DFT results

With HSE06@PBE, we obtain for a free-standing 2D crystal of InGaSSe [R3m] (1-layer) (remark: doubtful) an ionization energy of 6.4 eV.
Calculations on the MgZnO2(11-20) surface [R-3m] (d_slab = 6.0 Å) with PBE yield an ionization energy of 4.9 eV.
Calculations on the Sc3AlN4(11-20) surface [R-3m] (d_slab = 6.3 Å) with PBE yield an ionization energy of 3.7 eV.
Calculations on the InGaS2(100) surface [Pmn2_1] (d_slab = 5.7 Å) with HSE06@PBE yield an ionization energy of 6.2 eV.